DFT results

Calculations on Fe4Rb3F13 in I4/mmm with the learned potential PET-OMATPES, at its own relaxed structure and not DFT's yield a volume in a learned potential, at its own relaxed structure of 13.78 Å³ per atom, a formation energy in a learned potential, at its own relaxed structures of -2.668 eV per atom and an energy above rivals in a learned potential, at its own relaxed structures of 72 meV per atom.